We ran r2SCAN on rhombohedral Na4Si2As2O3 (R32) and found that its crystallographic density D_x is 2.85 g/cm3, its formation energy with respect to competing phases is 31 meV/atom and its crystal binding energy relative to isolated atoms is 4.12 eV/atom.
We ran r2SCAN+U on monoclinic NaVS2O8 (C2/m) and found that its elastic shear modulus is 31 GPa and its modulus of elasticity is 75 GPa.